ZrGaAl in P4/nmm | LAK (remark: doubtful: it includes the strain energy of another functional's geometry) | ΔEf: -0.55 eV/atom
SrPtAgGe2 in I-4m2 | DFT-r2SCAN | ΔEf: -0.55 eV/atom
Mg3TaNb2N6 in C2/m | DFT-PBEsol | ΔEf: -1.19 eV/atom
ordered Mg0.75Zn0.25S in Cmmm | DFT-PBEsol | ΔEf: -1.24 eV/atom